{"formula": "amorphous HfO2 with 6.7 OH per nm²", "case": "reaction C6H4N3* + H* → benzotriazole at a full inhibitor layer of benzotriazole (bound by benzotriazole + OH* → C6H4N3* + H2O; 4.2 per nm²), 1.19 nm² cell", "xc": "r2SCAN+rVV10", "remark": "one patch of a glass that a learned potential made", "Bader charge of the reacting Hf atom at the transition state [e]": 2.67, "Bader charge of the reacting O atom at the transition state [e]": -1.32, "Bader charge of the reacting H atom at the transition state [e]": 0.59}